Computed values

Mo2Pd6Pt (C2/m) was studied in r2SCAN meta-GGA, where its L* value equals 86, its a* (CIELAB colour) equals -1, its color parameter b* equals -1 and its CIE 1976 a,b chroma equals 1. Y2Pt4CuGe3 (P-4m2) was studied in r2SCAN meta-GGA, where its L* value equals 73, its a* (CIELAB colour) equals 4, its color parameter b* equals 6 and its CIE 1976 a,b chroma equals 8. Within r2SCAN meta-GGA, Pt3Cu2Ag (P-3m1) is found to have a L* value of 83, an a* (CIELAB colour) of 1, a color parameter b* of 4 and a CIE 1976 a,b chroma of 4. Y3Au4Si4 (Immm) was studied in r2SCAN meta-GGA, where its L* value equals 76, its a* (CIELAB colour) equals -1, its color parameter b* equals 0.00 and its CIE 1976 a,b chroma equals 1. Sc4Ir5Zn (P4/mmm) was studied in r2SCAN meta-GGA, where its L* value equals 77, its a* (CIELAB colour) equals 4, its color parameter b* equals 15 and its CIE 1976 a,b chroma equals 15. Within r2SCAN meta-GGA, Rh3B (Imm2) is found to have a L* value of 85, an a* (CIELAB colour) of 0.00, a color parameter b* of 0.00 and a CIE 1976 a,b chroma of 0.00. Within r2SCAN meta-GGA, Ir4PdB4 (P-1) is found to have a L* value of 73, an a* (CIELAB colour) of 0.00, a color parameter b* of 2 and a CIE 1976 a,b chroma of 2. Within r2SCAN meta-GGA, LaBi2O4Se (P4/mmm) is found to have a L* value of 48, an a* (CIELAB colour) of -3, a color parameter b* of -5 and a CIE 1976 a,b chroma of 6. Within r2SCAN meta-GGA, ZrCoIrAl (F-43m) is found to have a L* value of 72, an a* (CIELAB colour) of -2, a color parameter b* of -2 and a CIE 1976 a,b chroma of 3. C14 Laves phase TmTc2 was studied in r2SCAN meta-GGA, where its L* value equals 83, its a* (CIELAB colour) equals 1, its color parameter b* equals 2 and its CIE 1976 a,b chroma equals 2. Ba2Pd4ZnIn3 (P-4m2) was studied in r2SCAN meta-GGA, where its L* value equals 83, its a* (CIELAB colour) equals 1, its color parameter b* equals 16 and its CIE 1976 a,b chroma equals 16. TiPtZn (Cmcm) was studied in r2SCAN meta-GGA, where its L* value equals 78, its a* (CIELAB colour) equals -1, its color parameter b* equals 5 and its CIE 1976 a,b chroma equals 5.